First-principles data

SnIn5Sc6 (Immm, #71); DFT (r2SCAN); distance between the nearest scandium and indium atoms: 3.11 Å; distance between the nearest scandium and tin atoms: 3.12 Å
Mn3Si2Te6 (P-31c); r²SCAN+rVV10; shortest Si–Si bond length: 2.36 Å; distance between the nearest silicon and tellurium atoms: 2.52 Å; distance between the nearest manganese and tellurium atoms: 2.87 Å
HoMg2Cu9 (P63/mmc); DFT (r2SCAN); shortest Cu–Cu bond length: 2.45 Å; distance between the nearest holmium and copper atoms: 2.86 Å; distance between the nearest magnesium and copper atoms: 2.87 Å
Al3RuZr2 (R-3m, #166); DFT (r2SCAN); distance between the nearest ruthenium and aluminum atoms: 2.61 Å; distance between the nearest zirconium and aluminum atoms: 3.02 Å